r2SCAN run on triclinic AsCuO4Pb (P-1, No. 2) finished: highest polar LO phonon frequency = 867 cm-1
r2SCAN+U and HSE06 run on monoclinic B4O12SrTi3 (C2, No. 5) finished: highest polar LO phonon frequency = 1460 cm-1
r2SCAN and r2SCAN+rVV10 run on triclinic I2O15S4 (P1, No. 1) finished: highest polar LO phonon frequency = 1448 cm-1
PBEsol+U run on cubic CaCu3O4 (Pm-3n, No. 223) finished: highest polar LO phonon frequency = 552 cm-1
r2SCAN and HSE06 run on hexagonal FeInLa3S7 (P63, No. 173) finished: highest polar LO phonon frequency = 371 cm-1
r2SCAN run on GeS2 (I-42d) finished: highest polar LO phonon frequency = 420 cm-1
r2SCAN+U and HSE06 run on monoclinic MnNa2O8S2 (C2/c, No. 15) finished: highest polar LO phonon frequency = 1221 cm-1
r2SCAN and r2SCAN+rVV10 run on orthorhombic ClCs3O (Pnma, No. 62) finished: highest polar LO phonon frequency = 325 cm-1